Q: What does r²SCAN give for Hf3Zr3O10Se2 (Pc, no. 7)?
A: The bulk modulus is 175 GPa.

Task: estimate the r²SCAN result for intermetallic Pt2Cu (P-3m1, no. 164).
Answer: bulk modulus 236 GPa

Task: estimate the r²SCAN result for VRu8Si7 (Pm-3m).
Answer: bulk modulus 279 GPa

Task: estimate the r²SCAN result for the nickel copper tin antimonide Ni2Cu5Sn4Sb4 (Cm, no. 8).
Answer: bulk modulus 90 GPa